Simulation summary

- hexagonal Se2 Sn1 Ta1 (P6$_{3}$/mmc), neutral Ta vacancy defect, 32-site supercell, all Δμ = 0 relative to the elemental phases: r²SCAN formation enthalpy 3.6 eV
- tetragonal Ge2 Pt2 Y1 (P4/nmm), neutral Pt vacancy defect (4-fold site), 30-site supercell, all Δμ = 0 relative to the elemental phases: HSE (remark: doubtful: it includes the strain energy of another functional's geometry) formation enthalpy 1.4 eV
- Zn4Se3Te (Pmm2), neutral H interstitial, 32-atom cell, from the pure elements: rVV10 formation enthalpy 1.8 eV
- tetragonal Al2 Co1 Hf1 (P4/mmm), neutral interstitial Co, 32-site supercell, all Δμ = 0 relative to the elemental phases: PET-OMat-S (machine-learned potential) formation enthalpy 2.3 eV